At the PBEsol on HSE06 geometries level, P on Si's site next to interstitial H in Si2N2O in Cmc21 (charge -1, spin 1/2, about C1 symmetry, nucleus: Si with 3 N at 1.64 to 1.75 Å and 1 O at 1.65 Å, 4.1 Å from the atom with the most spin) (remark: this charge is never the stable one) shows a ∫(ρ↑ − ρ↓) dV over the atom's Voronoi cell of 0.010 electrons.

At the r2SCAN on HSE06 geometries level, the (Fᵢ–Cᵢ) defect complex in Si (charge 0, spin 1/2, about Cs symmetry, nucleus: Si with 4 Si at 2.32 to 2.36 Å, 3.29 Å from the atom with the most spin, mean of 2 alike) (remark: sensitive to the k-mesh) shows a ∫(ρ↑ − ρ↓) dV over the atom's Voronoi cell of 0.034 electrons.

According to HSE06, the point defect C_O in HfO₂ in Pca2₁ (charge +3, spin 1/2, on the O site with 4 Hf at a mean 2.18 Å, about C1 symmetry, nucleus: Hf with 7 O at 2.03 to 2.28 Å, 4.77 Å from the atom with the most spin) (remark: the electron may be partly the host's own) has a ∫(ρ↑ − ρ↓) dV over the atom's Voronoi cell of 0.004 electrons and an atomic d spin population ρ_d (PAW sphere) of 0.004 electrons.

According to r2SCAN on HSE06 geometries, the (V_Si–V_C) defect complex in beta-CSi (3C polytype, charge 0, spin 1, about C3v symmetry, nucleus: Si with 4 C at 1.88 to 1.89 Å, 4.72 Å from the atom with the most spin, mean of 3 alike) has a ∫(ρ↑ − ρ↓) dV over the atom's Voronoi cell of -0.001 electrons.

At the PBEsol on HSE06 geometries level, Sb on N's site in beta-Si3N4 in P63/m (charge +1, spin 1/2, on the N site with 3 Si at a mean 1.74 Å, about Cs symmetry, nucleus: Si with 3 N at 1.72 to 1.77 Å and 1 Sb at 2.41 Å, 2.41 Å from the atom with the most spin, mean of 2 alike) (remark: this charge is never the stable one) shows a ∫(ρ↑ − ρ↓) dV over the atom's Voronoi cell of 0.021 electrons.

According to HSE06, a vacancy of Hf next to a vacancy of O in HfSiO4 in I41/amd (charge -3, spin 1/2, about Cs symmetry, nucleus: Si with 3 O at 1.63 Å, with the most spin) has a ∫(ρ↑ − ρ↓) dV over the atom's Voronoi cell of 0.622 electrons, a s-orbital spin population in the atom's PAW sphere of 0.093 electrons, a spin-up minus spin-down p occupation in the atom's PAW sphere of 0.148 electrons and an atomic d spin population ρ_d (PAW sphere) of 0.022 electrons.

According to HSE06, the (Fᵢ–Mg_Zn) defect complex in GaInO₄Zn in P2/m (Ga and Zn ordered in rows, charge 0, spin 1/2, about C1 symmetry, nucleus: F with 1 Ga at 1.85 Å and 1 Mg at 1.88 Å, part of the defect, 2.26 Å from the atom with the most spin) (remark: a lower, rearranged state exists) has a ∫(ρ↑ − ρ↓) dV over the atom's Voronoi cell of 0.030 electrons, a s-orbital spin population in the atom's PAW sphere of 0.001 electrons and a spin-up minus spin-down p occupation in the atom's PAW sphere of 0.029 electrons.

According to DD-PBE0 on HSE06 geometries, the point defect C_O in quartz (O₂Si) in P3₂21 (charge -1, spin 1/2, about C1 symmetry, nucleus: Si with 3 O at 1.64 to 1.65 Å and 1 C at 1.74 Å, 1.74 Å from the atom with the most spin) has a ∫(ρ↑ − ρ↓) dV over the atom's Voronoi cell of 0.041 electrons.

At the r2SCAN on HSE06 geometries level, the point defect Fe_Al in corundum (Al₂O₃) (charge 0, spin 5/2, about C3 symmetry, nucleus: Fe with 6 O at 1.92 to 2.07 Å, part of the defect and with the most spin) shows a ∫(ρ↑ − ρ↓) dV over the atom's Voronoi cell of 4.173 electrons.